According to LC-ωPBE-D3(BJ)/SMD//B3LYP-D4, W–O bond cleavage in WO$_2$(OH)-OWO$_2$OH (a cluster model of WO$_3$) by HF in aqueous solution (no additional explicit H2O molecules, 1 mol/L etchant, path in which the incoming group first binds to the metal) (remark: this method missed its lab check; includes the metal's uptake of water; the metal may hold too few waters; forms with a further bridge, which can be much lower, were left out) has a complexation free energy at 25 °C (reactant complex minus separated reactants) of 10.0 kJ/mol, a first transition-state free energy with respect to infinitely separated reactants (tungsten–fluorine bond formation and hydrogen transfer, 25 °C) of 21.8 kJ/mol, a Gibbs free energy of the intermediate (bond intact, new non-water ligand on the metal) relative to the separated reactants at 25 °C of -34.5 kJ/mol, a free energy of the second transition state (W–O bond breaking) relative to the isolated reactants at 25 °C of 12.0 kJ/mol and a G(product complex) − G(separated reactants) at 25 °C of 4.6 kJ/mol.
At the r2SCAN+rVV10 level, one triplet O2 molecule in amorphous Si$_{44}$O$_{66}$ cell representing SiOₓ at x = 1.5 (at one cell's bottleneck, in a ring of 7 Si and 7 O atoms, centred 2.32 Å from the nearest atom of the undisturbed glass, closest contact O to O 2.50 Å, at the transition state) (remark: the glass is a bond-switching model; the search can miss sites where the gas takes an electron or reacts) shows a harmonic vibrational frequency of the guest's highest mode with the glass atoms frozen of 1610 cm-1, a 2nd highest harmonic vibrational wavenumber of the guest in the rigid glass of 280 cm-1, a 3rd highest harmonic vibrational wavenumber of the guest in the rigid glass of 260 cm-1, a 4th highest harmonic frequency from the guest-only partial Hessian of 170 cm-1 and a 5th highest harmonic frequency from the guest-only partial Hessian of 110 cm-1.
According to PBEsol ΔSCF on r2SCAN+rVV10 geometries, an O atom (bonded to C and Hf, and to Ru of the surface; one of 3 alike) of intact adsorbed Hf(OEt)4 on bare Ru(0001) slab (surface concentration Γ = 0.63 nm⁻²) (remark: its lab check passed, but had no case like this) has an O 1s BE (vs. E$_F$, one-point calibration to experiment) of 531.13 eV.
When TiN (Fm-3m) is measured, the work function is 3.74 eV (approximate value). According to RPBE on rescaled PBEsol geometries, the (243) TiN surface in #225 (stepped N-terminated (111), no reconstruction, most stable PBEsol step termination at mid-range μ, minimum coordination 3 on N, ΔN_N = −1 per period vs. bulk and terraces) (remark: not checked against measurements) has a workfunction of 4.89 eV.
According to r2SCAN+rVV10, the band of the C-C stretch of CH bonded to two C and Ru (the lower in wavenumber of 2 such; one mode per cell) at the reacting site after the step RuCp2 → Ru(C5H5)* + C5H5* on bare molybdenum (110) substrate (simulation cell of 1.1 nm²) (remark: the product may have lower forms) has a mean length of the bonds involved in the stretch of 1.423 Å and a longitudinal Cartesian force constant between the bonded atoms of 28.0 eV/Å².
At the r²SCAN level, an O atom (bonded to 2 Ga and 1 Zn at 1.83 to 1.94 Å) (the higher in coupling of 2 such) in amorphous Ga-Zn oxide (Ga:Zn = 2:1) (defect-free, quenched sample 3) (remark: such values missed their lab check; a learned potential made the glass) shows an oxygen-17 quadrupolar coupling C_Q of 6.07 MHz and a η$_Q$ of 0.87.
According to harmonic transition-state theory on rev-vdW-DF2, O–O bond cleavage (O$_2$* → 2 O*) on Rh(211) at a Cp precoverage of 1.7 per nm² (A = 1.78 nm²) (remark: this method missed its lab check on clean surfaces' barriers; the search may have missed a lower arrangement of the layer) has a log10 of the reverse rate constant in s⁻¹ at 300 °C, per site at unit coverages of -9.8.
According to r2SCAN+rVV10, an MFM capacitor at V = 0 (film: Pca21 Hf$_{0.5}$Zr$_{0.5}$O$_2$ (001), both electrodes: W (110)) (8 cation planes thick, ordered alloy, bcc W strained to fit the film, abrupt single-domain model, polarization counted from cubic fluorite, with Mo in place of the metal of the electrode's first plane at its top interface, polarized away from the top interface, at the interface that the polarization points toward) (remark: not checked against measurements) has a number of contacts per unit area between film O and electrode W atoms of 8.8 per nm², a d$_{min}$(O_film–W_electrode) of 2.02 Å, an average O(film)–W(electrode) bond length of 2.09 Å, a number of contacts per unit area between film Zr and electrode W atoms of 15.1 per nm², a d$_{min}$(Zr_film–W_electrode) of 2.82 Å and an average Zr(film)–W(electrode) bond length of 3.26 Å.
At the r²SCAN level, an O atom (bonded to 1 In, 1 Ga and 1 Zn at 1.82 to 2.13 Å) in amorphous In-Ga-Zn oxide (In:Ga:Zn = 3:1:1) (defect-free, quenched sample 8) (remark: such values missed their lab check; a learned potential made the glass) shows an oxygen-17 quadrupolar coupling C_Q of 4.40 MHz and a η$_Q$ of 0.76.
At the DLPNO-CCSD(T)/CBS//B3LYP-D4 plus ωB97M-V/SMD solvation level, Si–O bond cleavage in Si(OH)$_3$-OSi(OH)$_3$ (a cluster model of SiO$_2$) by HF in aqueous solution (with 2 extra explicit water molecules and 1 M etchant, via an associative route) (remark: this method missed its lab check) shows a complexation free energy at 25 °C (reactant complex minus separated reactants) of 21.6 kJ/mol, a first transition-state free energy with respect to infinitely separated reactants (silicon–fluorine bond formation and hydrogen transfer, 25 °C) of 69.3 kJ/mol, a relative Gibbs energy of intermediate 1 (adduct, 25 °C, separated reactants = 0) of 49.4 kJ/mol, a ΔG of the second intermediate vs. separated reactants (adduct, 25 °C) of 41.1 kJ/mol, a relative Gibbs energy of TS3 (Si-O scission, 25 °C, separated reactants = 0) of 42.1 kJ/mol and a G(product complex) − G(separated reactants) at 25 °C of 10.3 kJ/mol.
At the r2SCAN+rVV10 level, a C atom (in C3H5O2; bonded to 2 H and 2 C) of reacted EtCOOH (split into C3H5O2 (on Hf) and H (on O)) on bare monoclinic HfO2(-111) (coverage 0.76 per nm²) (remark: other products may be lower) shows a shortest C–H bond length of 1.09 Å, a longest C–H bond length of 1.10 Å, a lower end of the C–C bond-length range of 1.50 Å, a longest C–C bond of 1.52 Å and a z − z(top heavy atom of the adsorbate-free surface) of 2.6 Å.
At the GGA-PBEsol level, tetragonal P42/nmc Hf$_{0.5}$Zr$_{0.5}$O$_2$ co-doped with Y on 6.25% of cation sites and H on 3.12% of anion sites (fully relaxed, single Hf$_{15}$Zr$_{15}$Y$_2$O$_{62}$H$_2$ SQS) (remark: not checked against measurements) shows a shortest lattice parameter of the pseudocubic cell of 5.067 Å, an intermediate pseudocubic lattice constant of 5.078 Å and a longest pseudocubic axis of 5.165 Å.
According to r2SCAN+rVV10 on r2SCAN geometries, one impact of a neutral 50 eV Kr atom on p(2×2)-reconstructed clean Si(100) with buckled dimers (normally incident on a substrate at 0 K, aimed 0.1 Å off the outermost silicon atom, along a line 0.10 Å from top-layer silicon and 1.82 Å from silicon 1.4 Å beneath the top, when the projectile experiences its largest force) (remark: not checked against measurements; one trajectory, not a mean) has a PE vs. resting slab + distant projectile of 11.82 eV.
At the r2SCAN+rVV10//rev-vdW-DF2 level, the reaction H2* → 2 H* on Al-terminated Al3Ti(110) precovered with 3.6 N(CH3)2 per nm² (A = 1.4 nm²) (remark: not checked against measurements) shows a reaction energy at infinite separation of the adsorbed species of -0.73 eV.
At the r2SCAN-D4//ωB97X-D3(BJ) level, the product complex (PC) for the ligand exchange SiHCl$_2$CH$_3$(g) + Al(CH$_3$)$_3$(g) → SiCl$_2$(CH$_3$)$_2$(g) + AlH(CH$_3$)$_2$(g) (multiplicity = 1) (remark: not checked against measurements) shows a ΔH(298 K) relative to separated reactants of -49.8 kJ/mol.
According to HSE06-D3(BJ)//r2SCAN+rVV10 with a ωB97M-V cluster correction, the reaction O-BEt2* + NH3 → O-BEt(NH2)* + C2H6 (co-reactant's ligand exchange; following O-H* + BEt3 → O-BEt2* + C2H6; the grafted B is bonded to one O of the surface) on α-cristobalite SiO2(101) with 4.9 single silanols per nm² (1.63 nm² cell) (remark: not checked against measurements) has a ΔE$_{ads}$ of the pre-reaction complex (negative when bound) of -0.85 eV, a reaction energy with reactants and products at infinite separation of -1.20 eV, a net energy change for adsorption plus surface reaction, starting from separated reactants and excluding product desorption of -1.16 eV and a gaseous product desorption energy of -0.03 eV.
According to HSE06 on r2SCAN+rVV10 geometries, wurtzite GaN with Zn on 12.5% of the cation sites and Sn on 12.5% of the cation sites (stress-free, one quasi-random Ga36Zn6Sn6N48 cell, uniform polarization reversal through the layered hexagonal structure) has a theoretical energy gap (at the transition state) of 1.69 eV.
At the HSE06-D3(BJ)//r2SCAN+rVV10 level, the reaction Hf* + 4 F* + 3 Sn(acac)2(g) → Hf vacancy + HfF(acac)3(g) + 3 SnF(acac)(g) at a top Hf atom (originally bonded to 6 F) on HfF$_4$ ($\bar{1}$11) (cell area 1.78 nm²) (remark: r2SCAN+rVV10 missed its lab check on which materials etch) shows a net reaction energy per atom removed of 1.87 eV.
At the HSE06 on r2SCAN geometries level, an H atom (neighbours In at 1.81 Å (which has 4 O), In at 1.94 Å (5 O); nearest O at 2.61 and 2.69 Å) at an O vacancy holding one H (charge +1; as H on metal; the missing O was bonded to 3 In; nearest metals In at 1.9 Å, In at 2.1 Å, In at 2.3 Å, In at 3.1 Å and Ga at 3.3 Å) in amorphous InGaZnO_x (In/Ga/Zn molar ratio 2/1/1) (remark: such values missed their lab check, which had only other elements; a learned potential made the glass) shows a NQCC C_Q for ²H of 0.060 MHz and a η$_Q$ of 0.30.
At the binary-encounter-Bethe (BEB) theory on G0W0 levels//ωB97X-D3(BJ) level, gaseous HOCl (name: hypochlorous acid) (remark: not checked against measurements) shows an electron-impact TICS at 12 eV of 0.0603 Å², an electron-impact TICS at 15 eV of 0.537 Å², an electron-impact TICS at 20 eV of 1.63 Å², an electron-impact TICS at 30 eV of 3.31 Å², an electron-impact TICS at 50 eV of 4.84 Å² and an electron-impact TICS at 70 eV of 5.27 Å².
According to rev-vdW-DF2//r2SCAN+rVV10, the etch step (*NH)2(*O)SiF + H2O(g) → (*NH)2SiF(OH) + *OH (H2O breaking the Si-O back bond) on amorphous Si$_2$N$_2$O with NH$_2$, OH and NH surface densities of 1.7, 3.4 and 3.4 nm⁻², respectively (site: Si, initial bonds (Å): F 1.59, O 1.64, N 1.69, N 1.71, bond broken: 1.64 Å, cell area: 1.18 nm²) (remark: r2SCAN+rVV10 missed its lab check on barriers; a lower path may exist; its edge-sharing tetrahedra may be unusually reactive; one patch of a glass that a learned potential made; one site of one small amorphous model; the surface is metastable, as it has a lower form) has an activation barrier relative to the adsorbed reactants of 1.80 eV, an energy of the transition state with respect to the infinitely separated reactants of 1.31 eV and a reverse activation energy of 1.83 eV.
At the r²SCAN level, an O atom (bonded to 2 Ga and 1 Zn; 2.87 Å from the defect) at an O vacancy (charge 0; the missing O was bonded to 1 In and 2 Ga; nearest metals Ga at 1.5 Å, In at 1.9 Å, Ga at 2.4 Å, Ga at 3.3 Å and Ga at 3.7 Å) in amorphous InGaZnO_x (In/Ga/Zn molar ratio 2/3/1) (remark: not checked against measurements; a learned potential made the glass; with the core hole its sign may differ) shows an initial-state contribution to the O 1s binding energy shift from the average over O atoms in the defect-free film of -0.33 eV and an initial-state contribution to the O 1s binding energy shift, referenced to the same atom with no defect present of -0.10 eV.
According to HSE, the complex formed by germanium at the zirconium position and hafnium at the zirconium position (Ge$_{\mathrm{Zr}}$–Hf$_{\mathrm{Zr}}$) in monoclinic ZrO$_2$ (charge -1, spin 1/2, about C1 symmetry, nucleus: O with 1 Ge at 1.84 Å and 2 Zr at 2.10 to 2.18 Å, 1.84 Å from the atom with the most spin) (remark: this charge is never the stable one) has a PAW-sphere p spin population of the atom of 0.063 electrons.
According to PBEsol at r2SCAN's lattice, the complex formed by boron at the magnesium position and nitrogen at the oxygen position (B$_{\mathrm{Mg}}$–N$_{\mathrm{O}}$) in rocksalt MgO (charge 0, Cs symmetry, local vibrational mode: the highest of 4, shared by the defect's B and N) (remark: its lab check passed, but had no case like this) has a harmonic frequency ω of 1212 cm-1.
According to r2SCAN+rVV10, the reaction In-O + H2S → In-SH + H-O of one molecule with one In-O bond in a-In$_2$O$_3$ (before the molecule approaches the In of one InO6 unit, at a typical 2.14 Å bond whose leaving O is shared by 3 In at 100° and 118° to it) (remark: a learned potential made the glass) has a Bader charge on the attacked In atom of 1.94 e and a net Bader charge on the departing O of -1.28 e.
According to HSE06 on r2SCAN geometries, an O atom (bonded to 2 In and 1 Ga; 3.48 Å from the defect) at interstitial H (charge -1; as a hydroxyl; nearest metals Zn at 2.6 Å, In at 2.7 Å, Ga at 3.4 Å, Ga at 3.5 Å and Zn at 3.6 Å) in amorphous InGaZnO4 of low density (5.24 g/cm³) (remark: such values missed their lab check; a learned potential made the glass; metals trap two of the electrons, and in HSE06 such forms are almost never as stable as charge +1; includes a lasting rearrangement of the glass) has an oxygen-17 quadrupolar coupling C_Q of 3.97 MHz.
According to r2SCAN+rVV10, the band of the Mo-Cl stretch of Cl bonded to Mo (mixed with the La-O stretch of O bonded to La and Mo; one mode per cell) at the reacting site after the step MoO2Cl2 → MoO2Cl* + Cl* on bare hexagonal La2O3(0001) (1.2 nm² cell) (remark: such values missed their lab check in r2SCAN+rVV10; the product may have lower forms) has a harmonic frequency ω of 389 cm-1.
According to r2SCAN+rVV10, F on S's site in Ge4SeS3 in P-1 (an ordered alloy, on the 2i site with 3 Ge neighbours at a mean 2.44 Å) has a d$_{min}$(F–Ge), q = +1 of 2.03 Å, a displacement of F from the lattice site in charge state +1 of 0.54 Å, a d$_{min}$(F–Ge), q = -1 of 1.87 Å and a displacement of F from the lattice site in charge state -1 of 1.01 Å.
According to r²SCAN, a Ga atom (bonded to 4 O; 3.37 Å from the defect) at interstitial H (charge +1; as a hydroxyl; nearest metals Ga at 2.4 Å, Ga at 2.5 Å, Ga at 2.6 Å, Ga at 3.0 Å and Ga at 3.4 Å) in amorphous In-Ga oxide (In:Ga = 1:5) (remark: such values missed their lab check; a learned potential made the glass) has a ⁷¹Ga quadrupolar coupling constant C_Q of 21.3 MHz and a η$_Q$ of 0.83.
According to transition-state theory on rev-vdW-DF2 with r2SCAN+rVV10's prefactor, a single Zr adatom on bare AlN(10-10) (remark: the same calculation in r2SCAN+rVV10 missed its lab check on barriers) has a surface-diffusion hop rate per path, lowest-barrier direction, 25 °C of 5.4e-05 s⁻¹, a surface-diffusion hop rate per path, lowest-barrier direction, 100 °C of 0.15 s⁻¹, a surface-diffusion hop rate per path, lowest-barrier direction, 250 °C of 1300 s⁻¹ and a surface-diffusion hop rate per path, lowest-barrier direction, 400 °C of 200000 s⁻¹.
According to r²SCAN, CdTe (F-43m) at a substitutional Sb doping level of 9.0×10²⁰ cm⁻³ (Te-site dopant fraction x = 6.25%) (non-SOC calculation, ordered array of charge-neutral dopants, undoped r2SCAN+rVV10 cell parameters) (remark: the same calculation in HSE06 missed its lab check) has a shift of the absorption edge to higher energy of 0.230 eV.
At the HSE06 at r2SCAN's lattice level, the complex formed by silicon at the aluminum position and a hydrogen interstitial (Si$_{\mathrm{Al}}$–H$_{\mathrm{i}}$) in theta-Al$_2$O$_3$ (charge 0, C1 symmetry, local vibrational mode: the 2nd highest of 3) shows a harmonic frequency ω of 1737 cm-1.